Simulation summary

[HSE06] wurtzite GaN (P63mc), Fe on Ga's site next to interstitial H, charge +1, spin 5/2, about C3v symmetry, nucleus: N with 4 Ga at 2.01 to 2.08 Å and 1 Fe at 2.21 Å, 2.21 Å from the atom with the most spin: a_iso(¹⁴N) = 5.99 MHz, ¹⁴N dipolar HFCC A_dip (A∥ = A_iso + 2A_dip) = 0.95 MHz, quadrupolar coupling constant CQ for nitrogen-14 = 0.71 MHz, EFG asymmetry parameter η = 0.00, atomic spin population (Voronoi partitioning) = 0.135 electrons, PAW-sphere s spin population of the atom = 0.011 electrons
[DD-PBE0 on HSE06 geometries] monoclinic hafnium dioxide, nitrogen–nitrogen complex (N_i–N_i), charge +1, spin 1/2, about C1 symmetry, nucleus: N with 1 N at 1.31 Å, 1 O at 1.44 Å and 3 Hf at 2.31 to 2.64 Å, part of the defect, 1.31 Å from the atom with the most spin (remark: this charge is never the stable one): a_iso(¹⁴N) = 20.4 MHz, ¹⁴N dipolar HFCC A_dip (A∥ = A_iso + 2A_dip) = 17.4 MHz, quadrupolar coupling constant CQ for nitrogen-14 = 5.65 MHz, atomic spin population (Voronoi partitioning) = 0.284 electrons
[HSE06] β-silicon nitride, vacancy–carbon complex (V_N–C_N), charge -1, spin 1/2, on the N site with 3 Si at a mean 1.73 Å and the N site with 3 Si at a mean 1.74 Å, about Cs symmetry, nucleus: N with 3 Si at 1.72 to 1.77 Å, 4.22 Å from the atom with the most spin, mean of 2 alike: a_iso(¹⁴N) = 8.55 MHz, ¹⁴N dipolar HFCC A_dip (A∥ = A_iso + 2A_dip) = 1.21 MHz, quadrupolar coupling constant CQ for nitrogen-14 = -2.36 MHz, EFG asymmetry parameter η = 0.17, atomic spin population (Voronoi partitioning) = 0.025 electrons, PAW-sphere s spin population of the atom = 0.003 electrons
[PBEsol on HSE06 geometries] hexagonal boron nitride, boron-site carbon, at the measured lattice, charge 0, spin 1/2, about C3v symmetry, nucleus: N with 3 B at 1.44 to 1.45 Å, 3.24 Å from the atom with the most spin: a_iso(¹⁴N) = 0.71 MHz, ¹⁴N dipolar HFCC A_dip (A∥ = A_iso + 2A_dip) = 0.12 MHz, quadrupolar coupling constant CQ for nitrogen-14 = 0.16 MHz, atomic spin population (Voronoi partitioning) = 0.004 electrons
[PBEsol on HSE06 geometries] wurtzite aluminum nitride (P6_3mc, No. 186), nitrogen-site carbon, charge +1, spin 1, about C1 symmetry, nucleus: N with 4 Al at 1.85 to 1.92 Å, 3.14 Å from the atom with the most spin, mean of 2 alike: a_iso(¹⁴N) = 1.35 MHz, ¹⁴N dipolar HFCC A_dip (A∥ = A_iso + 2A_dip) = 1.61 MHz, quadrupolar coupling constant CQ for nitrogen-14 = 0.37 MHz, atomic spin population (Voronoi partitioning) = 0.060 electrons
[HSE06] monoclinic gallia, vacancy–nitrogen complex (V_Ga–N_O), charge -1, spin 1/2, on the Ga site with 4 O at a mean 1.84 Å and the O site with 3 Ga at a mean 1.87 Å, about C1 symmetry, nucleus: N with 1 O at 1.34 Å and 2 Ga at 1.93 to 2.12 Å, part of the defect and with the most spin (remark: this charge is never the stable one): a_iso(¹⁴N) = 31.2 MHz, ¹⁴N dipolar HFCC A_dip (A∥ = A_iso + 2A_dip) = 34.5 MHz, quadrupolar coupling constant CQ for nitrogen-14 = -4.58 MHz, EFG asymmetry parameter η = 0.87, atomic spin population (Voronoi partitioning) = 0.665 electrons, PAW-sphere s spin population of the atom = 0.019 electrons
[PBEsol on HSE06 geometries] 4H-SiC (P63mc), N on C's site next to a vacancy of C, 4H polytype, charge 0, spin 1/2, on the hexagonal site of C and the quasi-cubic site of C, about Cs symmetry, nucleus: N with 3 Si at 1.79 to 1.80 Å, part of the defect, 3.62 Å from the atom with the most spin: a_iso(¹⁴N) = -1.29 MHz, ¹⁴N dipolar HFCC A_dip (A∥ = A_iso + 2A_dip) = -0.09 MHz, quadrupolar coupling constant CQ for nitrogen-14 = -1.68 MHz, atomic spin population (Voronoi partitioning) = -0.002 electrons
[r2SCAN on HSE06 geometries] disilicon dinitride oxide (Si2N2O) (Cmc2_1, No. 36), vacancy–carbon complex (V_O–C_N), charge +2, spin 1/2, about C1 symmetry, nucleus: N with 3 Si at 1.71 to 1.74 Å, 2.84 Å from the atom with the most spin (remark: in a test radical the isotropic part was over 25% off the all-electron value): a_iso(¹⁴N) = 7.43 MHz, ¹⁴N dipolar HFCC A_dip (A∥ = A_iso + 2A_dip) = 1.93 MHz
[DD-PBE0 on HSE06 geometries] wurtzite ZnO (P63mc), N on O's site next to interstitial Zn, charge +2, spin 1/2, about C1 symmetry, nucleus: N with 5 Zn at 1.97 to 2.20 Å, part of the defect and with the most spin: a_iso(¹⁴N) = 22.6 MHz, ¹⁴N dipolar HFCC A_dip (A∥ = A_iso + 2A_dip) = 33.1 MHz, quadrupolar coupling constant CQ for nitrogen-14 = 4.82 MHz, atomic spin population (Voronoi partitioning) = 0.721 electrons
[HSE06] IGZO (InGaZnO4) (P2/m, No. 10), nitrogen–nitrogen complex (N_O–N_O), Ga and Zn ordered in rows, charge +3, spin 1/2, on the O site with 2 Ga and 2 Zn at a mean 1.99 Å and the O site with 1 Ga and 3 In at a mean 2.15 Å, about Cs symmetry, nucleus: N with 1 N at 1.18 Å and 1 Ga at 1.98 Å, part of the defect, 1.18 Å from the atom with the most spin: a_iso(¹⁴N) = 3.17 MHz, ¹⁴N dipolar HFCC A_dip (A∥ = A_iso + 2A_dip) = 16.8 MHz, quadrupolar coupling constant CQ for nitrogen-14 = 4.03 MHz, EFG asymmetry parameter η = 0.12, atomic spin population (Voronoi partitioning) = 0.284 electrons, PAW-sphere s spin population of the atom = 0.004 electrons
[r2SCAN on HSE06 geometries] θ-aluminium oxide, oxygen-site nitrogen, charge +2, spin 1/2, on the O site with 3 Al at a mean 1.83 Å, about C1 symmetry, nucleus: N with 1 O at 1.38 Å and 2 Al at 1.91 to 2.08 Å, part of the defect and with the most spin (remark: in a test radical the isotropic part was over 25% off the all-electron value): a_iso(¹⁴N) = 51.9 MHz, ¹⁴N dipolar HFCC A_dip (A∥ = A_iso + 2A_dip) = 37.9 MHz
[DD-PBE0 on HSE06 geometries] baddeleyite (zirconium oxide), interstitial nitrogen atom, charge -2, spin 1/2, about C1 symmetry, nucleus: N with 3 Zr at 2.12 to 2.18 Å and 2 O at 2.20 to 2.42 Å, part of the defect and with the most spin (remark: this charge is never the stable one): a_iso(¹⁴N) = 18.8 MHz, ¹⁴N dipolar HFCC A_dip (A∥ = A_iso + 2A_dip) = 34.2 MHz, quadrupolar coupling constant CQ for nitrogen-14 = 4.97 MHz, atomic spin population (Voronoi partitioning) = 0.738 electrons